First-principles data

N on O's site near the interface of amorphous SiO2 on amorphous InGaZnO4, 6.5 Å into the amorphous InGaZnO4 from interface 1, at a site bonded to 1 Ga + 1 In + 1 Zn
functional: HISS
remark: one site in one model; a metastable level in HSE06; includes a wider rearrangement of the stack; its depth differs with its charge; the same calculation in HSE06 missed its lab check
(+1/0) charge transition level above the a-InGaZnO4 VBM: 2.37 eV

N_O defect near the interface between amorphous Al2O3 and the amorphous InGaZnO4 beneath it, 1.4 Å into the amorphous Al2O3 from interface 2, at a site bonded to 3 Al
functional: HSE06
remark: one site in one model; a metastable level; includes a wider rearrangement of the stack; not converged with the cell's size; this method missed its lab check
(+3/+2) charge transition level above the a-InGaZnO4 VBM: 1.91 eV
thermodynamic transition level (+3/+2), energy below the conduction band minimum of amorphous InGaZnO4: 0.71 eV
(+3/+2) charge transition level above the a-Al2O3 VBM: 1.73 eV
thermodynamic transition level (+3/+2), energy below the conduction band minimum of amorphous Al2O3: 3.71 eV